In2SSe2 (space group Imm2) by r2SCAN (remark: doubtful: two programs disagree under PBEsol) → crystallographic density D_x 4.806 g/cm3, lattice constant c 5.777 Å
hexagonal Sc₂CSb (space group P6₃/mmc, No. 194) by r2SCAN → crystallographic density D_x 5.157 g/cm3, average nearest-neighbor distance 2.501 Å, lattice constant a 3.423 Å, lattice constant c 14.20 Å, average distance from the Sc site to its 3 nearest neighbors 2.310 Å
trigonal LuSc₂S₃ (space group P3̄m1, No. 164) by r2SCAN → crystallographic density D_x 5.479 g/cm3, average nearest-neighbor distance 2.622 Å, lattice constant a 3.726 Å, lattice constant c 9.102 Å, average distance from the Lu site to its 6 nearest neighbors 2.667 Å
orthorhombic Ta₅Bi (space group Cmmm, No. 65) by r2SCAN → crystallographic density D_x 16.30 g/cm3, average nearest-neighbor distance 2.863 Å, lattice constant a 4.645 Å, cell length b 13.76 Å, lattice constant c 3.552 Å, mean bond length at the Ta site for 8-fold coordination 2.905 Å
monoclinic ordered Ba₁.₅Sr₀.₅PbS₄ (space group C2, No. 5) by r2SCAN → crystallographic density D_x 4.576 g/cm3, average nearest-neighbor distance 2.659 Å, lattice constant a 10.76 Å, cell length b 7.669 Å, lattice constant c 10.29 Å, lattice parameter β (conventional cell) 91.13 deg
orthorhombic Zr₂VWCo₂Si₄ (space group C222, No. 21) by r2SCAN → crystallographic density D_x 7.180 g/cm3, average nearest-neighbor distance 2.464 Å, lattice constant a 5.303 Å, cell length b 10.65 Å, lattice constant c 5.304 Å, mean bond length at the W site for 8-fold coordination 2.538 Å
tetragonal HfTiSn (space group I4mm, No. 107) by r2SCAN → crystallographic density D_x 9.553 g/cm3, average nearest-neighbor distance 2.940 Å, lattice constant a 3.564 Å, lattice constant c 9.443 Å, average distance from the Ti site to its 10 nearest neighbors 2.997 Å
cubic PdGa₂ (space group Fm3̄m, No. 225) by r2SCAN → crystallographic density D_x 7.874 g/cm3, average nearest-neighbor distance 2.563 Å, lattice constant a 5.919 Å, average distance from the Ga site to its 4 nearest neighbors 2.563 Å
monoclinic SrNbF₇ (space group P2₁/m, No. 11) by r2SCAN → crystallographic density D_x 4.423 g/cm3, average nearest-neighbor distance 2.013 Å, lattice constant a 4.872 Å, cell length b 7.215 Å, lattice constant c 6.716 Å, lattice parameter β (conventional cell) 94.33 deg
tetragonal Y₂Ni₃P₄ (space group P4̄m2, No. 115) by r2SCAN → crystallographic density D_x 5.834 g/cm3, average nearest-neighbor distance 2.391 Å, lattice constant a 3.852 Å, lattice constant c 9.167 Å, average distance from the Y site to its 15 nearest neighbors 3.006 Å
tetragonal CoPdCu₂N (space group P4/mmm, No. 123) by r2SCAN → crystallographic density D_x 9.018 g/cm3, average nearest-neighbor distance 2.057 Å, lattice constant a 3.913 Å, lattice constant c 3.686 Å, average distance from the Cu site to its 2 nearest neighbors 1.956 Å
monoclinic Tl₂PbCl₄ (space group C2/m, No. 12) by PBEsol → crystallographic density D_x 5.336 g/cm3, average nearest-neighbor distance 2.914 Å, lattice constant a 15.35 Å, cell length b 4.236 Å, lattice constant c 8.302 Å, lattice parameter β (conventional cell) 119.1 deg
Lu4Se5S (space group P-1) by PBEsol → crystallographic density D_x 7.402 g/cm3, average nearest-neighbor distance 2.711 Å, lattice constant a 6.723 Å, cell length b 6.741 Å, lattice constant c 6.776 Å, average distance from the Lu site to its 6 nearest neighbors 2.753 Å
monoclinic KTlIn₂Cl₄ (space group P2/m, No. 10) by r2SCAN → crystallographic density D_x 3.927 g/cm3, average nearest-neighbor distance 3.169 Å, lattice constant a 7.818 Å, cell length b 4.498 Å, lattice constant c 7.833 Å, lattice parameter β (conventional cell) 109.3 deg
tetragonal NbRhAg₂ (space group P4/mmm, No. 123) by PBEsol → crystallographic density D_x 10.65 g/cm3, average nearest-neighbor distance 2.637 Å, lattice constant a 3.730 Å, lattice constant c 4.615 Å, average distance from the Ag site to its 12 nearest neighbors 2.857 Å
rhombohedral Cu₃Al (space group R3̄m, No. 166) by r2SCAN → crystallographic density D_x 7.309 g/cm3, average nearest-neighbor distance 2.539 Å, lattice constant a 2.645 Å, lattice constant c 24.48 Å, average distance from the Cu site to its 12 nearest neighbors 2.593 Å
orthorhombic Ta₂HfW₅ (space group Pmm2, No. 25) by r2SCAN → crystallographic density D_x 17.64 g/cm3, average nearest-neighbor distance 2.639 Å, lattice constant a 5.141 Å, cell length b 5.152 Å, lattice constant c 5.187 Å, average distance from the Hf site to its 14 nearest neighbors 3.000 Å
orthorhombic Zr₂Pd₄HgAu (space group Cmmm, No. 65) by r2SCAN → crystallographic density D_x 12.24 g/cm3, average nearest-neighbor distance 2.878 Å, lattice constant a 5.814 Å, cell length b 8.071 Å, lattice constant c 5.816 Å, mean bond length at the Au site for 12-fold coordination 2.886 Å
triclinic In₂LuAlSe₄S₂ (space group P1, No. 1) by r2SCAN → crystallographic density D_x 5.720 g/cm3, average nearest-neighbor distance 2.539 Å, lattice constant a 6.669 Å, cell length b 6.685 Å, lattice constant c 7.101 Å, mean bond length at the S site for 4-fold coordination 2.639 Å
CsZnAs (space group P-6m2) by r2SCAN → crystallographic density D_x 4.929 g/cm3, average nearest-neighbor distance 2.912 Å, lattice constant a 4.247 Å, lattice constant c 5.892 Å, average distance from the As site to its 3 nearest neighbors 2.452 Å
InTaF6 (space group R-3) by PBEsol → crystallographic density D_x 3.348 g/cm3, average nearest-neighbor distance 2.015 Å, lattice constant a 6.594 Å, lattice constant c 16.19 Å, average distance from the In site to its 6 nearest neighbors 2.757 Å
tetragonal MgCN₂ (space group I4̄2d, No. 122) by PBEsol → crystallographic density D_x 1.924 g/cm3, average nearest-neighbor distance 1.432 Å, lattice constant a 8.919 Å, lattice constant c 5.584 Å, average distance from the Mg site to its 4 nearest neighbors 2.061 Å
rhombohedral ordered PbS₀.₂Se₀.₈ (space group R3m, No. 160) by r2SCAN → crystallographic density D_x 6.154 g/cm3, average nearest-neighbor distance 2.816 Å, lattice constant a 4.134 Å, lattice constant c 75.68 Å, average distance from the Pb site to its 4 nearest neighbors 3.000 Å
CdSnGe2As4 (space group I-4) by PBEsol → crystallographic density D_x 5.328 g/cm3, average nearest-neighbor distance 2.540 Å, lattice constant a 6.232 Å, lattice constant c 10.85 Å, mean bond length at the Cd site for 4-fold coordination 2.684 Å, mean bond length at the Sn site for 4-fold coordination 2.694 Å
L12 CrPd₃, -1% uniaxial strain along [001] by r2SCAN → crystallographic density D_x 10.46 g/cm3, average nearest-neighbor distance 2.745 Å, shortest Pd–neighbor distance in the first coordination shell 2.745 Å, maximum first-shell Pd–neighbour separation r_max 2.765 Å, average transverse strain 0.414 %
rhombohedral Ga₇P₃N₃Sb (space group R3m, No. 160) by r2SCAN → crystallographic density D_x 5.115 g/cm3, average nearest-neighbor distance 2.141 Å, lattice constant a 3.623 Å, lattice constant c 63.79 Å, average distance from the N site to its 4 nearest neighbors 2.102 Å
tetragonal ScZrV₂P₂ (space group I4mm, No. 107) by r2SCAN → crystallographic density D_x 5.412 g/cm3, average nearest-neighbor distance 2.568 Å, lattice constant a 3.641 Å, lattice constant c 13.88 Å, average distance from the P site to its 9 nearest neighbors 2.613 Å
orthorhombic La₄RuCu (space group Cmmm, No. 65) by r2SCAN → crystallographic density D_x 5.961 g/cm3, average nearest-neighbor distance 2.821 Å, lattice constant a 9.361 Å, cell length b 9.752 Å, lattice constant c 4.396 Å, average distance from the Cu site to its 6 nearest neighbors 2.958 Å
trigonal TlGaTe₂ (space group P3m1, No. 156) by r2SCAN+rVV10 → crystallographic density D_x 6.578 g/cm3, average nearest-neighbor distance 2.705 Å, lattice constant a 4.222 Å, lattice constant c 17.31 Å, average distance from the Tl site to its 4 nearest neighbors 2.808 Å
tetragonal TiRuCu₂ (space group P4/mmm, No. 123) by r2SCAN → crystallographic density D_x 8.889 g/cm3, average nearest-neighbor distance 2.505 Å, lattice constant a 3.543 Å, lattice constant c 4.109 Å, average distance from the Cu site to its 12 nearest neighbors 2.643 Å
orthorhombic Ru₂Cu₂Co (space group Immm, No. 71) by r2SCAN → crystallographic density D_x 10.23 g/cm3, average nearest-neighbor distance 2.571 Å, lattice constant a 2.657 Å, cell length b 3.594 Å, lattice constant c 13.19 Å, average distance from the Cu site to its 12 nearest neighbors 2.614 Å
monoclinic Ti₄AlBi (space group C2/m, No. 12) by r2SCAN → crystallographic density D_x 6.594 g/cm3, average nearest-neighbor distance 2.831 Å, mean bond length at the Bi site for 12-fold coordination 2.993 Å